Calculated properties

non-crystalline 29.9In2O3·45.5ZnO·24.7SnO2 by r2SCAN+rVV10 (remark: a learned potential made the glass) -> constant-volume specific heat (harmonic approximation, 100 K) 0.181 J/g·K, constant-volume specific heat (harmonic approximation, 150 K) 0.260 J/g·K, constant-volume specific heat (harmonic approximation, 200 K) 0.321 J/g·K, constant-volume specific heat (harmonic approximation, 250 K) 0.364 J/g·K, constant-volume specific heat (harmonic approximation, 300 K) 0.395 J/g·K, constant-volume specific heat (harmonic approximation, 400 K) 0.434 J/g·K